| formula | space group | system | functional | distance from the N atom to its nearest neighbour, Ge (charge 0) [Å] | displacement of the N atom from the lattice site (charge 0) [Å] | distance from the N atom to its nearest neighbour, Ge (charge -1) [Å] | displacement of the N atom from the lattice site (charge -1) [Å] |
|---|---|---|---|---|---|---|---|
| Ge4Se3S | #2 | N substitutional on Se, atomically ordered alloy, substitution at the 2i Wyckoff site, 3 neighbouring Ge atoms, average site–Ge distance 2.56 Å | DD-RSH-CAM | 1.87 | 0.53 | 1.91 | 0.49 |